Calculated properties

Formula & Symmetry & Case & Method & Remark & Result \\
\hline
gaseous Hf(C5H9N2)4 (C5H9N2 has SMILES CC(=N)C=C(C)[NH-]) & - & from the P21/c structure with 8 formula units per primitive unit cell, hypothetical, modelled on the Zr analogue's crystal packing & rev-vdW-DF2 & - & magnitude of the molecular dipole 0.00 D; ⟨Hf–N⟩ 2.277 Å \\
thermal atomic layer deposition of rhodium from Rh(cod)Cp and H2O on the Rh(100) surface & - & doses: 10 Pa for 2 s then 100 Pa for 10 s, with 5 s purges, cod: 1,5-cyclooctadiene & a mean-field microkinetic model on r²SCAN+rVV10//rev-vdW-DF2 (worse than guessing on published processes) & this model missed its lab check; the model has no sink for the precursor's carbon, so any that stays limits growth; saturation is unsure, as dense layers rebuild the surface; self-limited growth & net growth per cycle (GPC) of Rh at 300 °C 0.54 atoms/nm²; net growth per cycle (GPC) of Rh at 400 °C 1.3 atoms/nm² \\
α-cristobalite SiO2(101) with 4.9 single silanols per nm² & - & reaction O-H* + GeH4 → O-GeH3* + H2 (first ligand exchange), 1.63 nm² cell & HSE06-D3(BJ)//r²SCAN+rVV10 with a ωB97M-V cluster correction & not checked against measurements & adsorption energy prior to reaction (negative values indicate binding) -0.26 eV; net energy change from isolated reactants to isolated products -0.25 eV; reaction energy ΔE from non-interacting reactants to adsorbed products, desorption not included -0.33 eV; ΔE_des (gaseous product) 0.08 eV \\
reaction Co(cyclo[C(CHCH3)CHCHCHCH])(EtCp)* → Co(EtCp)* + cyclo[C(CHCH3)CHCHCHCH]* on Co/Si-terminated CoSi2(110) & - & - & harmonic transition-state theory on optB88-vdW//rev-vdW-DF2 & the same calculation in rev-vdW-DF2 missed its lab check on barriers & log10 of the forward rate coefficient in s⁻¹ at 200 °C 8.8; log10 of the forward rate coefficient in s⁻¹ at 300 °C 9.7; log10 of the forward rate coefficient in s⁻¹ at 400 °C 10.3; lg(k_rev/s⁻¹) at 300 °C, site-normalised, unit coverages -7.0 \\
the reaction HCOOH* → CHOH* + O* on Ru(10-15) precovered with 2.2 tmm per nm² & - & 1.35 nm² cell, tmm: trimethylenemethane & harmonic transition-state theory on RPBE//rev-vdW-DF2 & the layer rearranges into a lower form than its reference; an adsorbed state may be short-lived; the layer has a lower arrangement that the search missed; counts from the reactant's rearranged layer; the search may have missed a lower arrangement of the layer & log10 of the forward rate coefficient in s⁻¹ at 200 °C 5.1; log10 of the forward rate coefficient in s⁻¹ at 300 °C 6.4; log10 of the forward rate coefficient in s⁻¹ at 400 °C 7.4 \\
Pca2₁ ZrO2 & - & (101) film, ε_biax = +1%, homogeneous ferroelectric switching with a tetragonal intermediate structure & r²SCAN+rVV10 & - & average anion displacement relative to the cations 0.556 Å; effective charge per anion over the polarization reversal path -1.96 e \\
W2C & P-31m & vanadium on the tungsten site & optB86b-vdW on r²SCAN geometries & not checked against measurements & heat of solution of vanadium (references: bulk V and bulk W) -1.02 eV \\
hydroxylated β-Ga2O3(010) surface (5.8 terminal OH nm⁻², 5.8 bridging OH nm⁻²) & - & reaction O-H* + Sn(iPr)(NMe2)3 → O-Sn(iPr)(NMe2)2* + HNMe2 (first ligand exchange), lateral cell area of 1.37 nm² & ωB97M-V//r²SCAN+rVV10 & r2SCAN+rVV10 missed its lab check on barriers; a lower path may exist & transition-state energy relative to the adsorbed state 0.31 eV; transition state energy with respect to the isolated reactants -1.07 eV; energy barrier of the reverse surface reaction, from adsorbed products 0.61 eV; overall activation energy, largest rise from any state to a later one, with desorption included 0.38 eV \\
cubic BN (F-43m) with C on 6.25% of the N sites (5.3×10²¹ cm⁻³) & - & periodic array of neutral dopants, at the undoped r2SCAN lattice, no spin-orbit coupling & LAK on r²SCAN geometries & not checked against measurements & Fermi level depth below the valence band maximum (undoped host, rigid-band approximation, same hole concentration) 0.515 eV; N(EF) of the undoped host with rigid bands at the same hole concentration 1.6e+22 per eV per cm³ \\
amorphous Ga-Zn-O with Ga:Zn = 1:5 & - & O atom (bonded to 4 Zn at 1.95 to 1.97 Å), quenched structure 7, no defects & LAK on r²SCAN geometries & such values missed their lab check; a learned potential made the glass & ¹⁷O QCC (C_Q) 1.16 MHz \\
the reaction Ni(acac)* + H* → Ni* + Hacac* on Al-terminated NiAl(100) & - & Hacac: acetylacetone (enol), acac: acetylacetonate & rev-vdW-DF2 & this method puts whole depositions too far uphill & surface reaction energy ΔE, each adsorbate in its own cell 0.40 eV \\
reaction of MoOCl4 with CH3CH2OH to form MoO(CH3CH2O)Cl3 and HCl in the gas phase & - & - & transition-state theory with Eckart tunneling on PBE0-D3(BJ)//ωB97X-D3(BJ) & the same calculation in ωB97M-V missed its lab check on rates & base-10 logarithm of the limiting high-pressure rate constant k∞ in cm³ molecule⁻¹ s⁻¹ at 100 °C -14.8; base-10 logarithm of the limiting high-pressure rate constant k∞ in cm³ molecule⁻¹ s⁻¹ at 200 °C -14.8; base-10 logarithm of the limiting high-pressure rate constant k∞ in cm³ molecule⁻¹ s⁻¹ at 300 °C -14.8; base-10 logarithm of the limiting high-pressure rate constant k∞ in cm³ molecule⁻¹ s⁻¹ at 400 °C -14.7 \\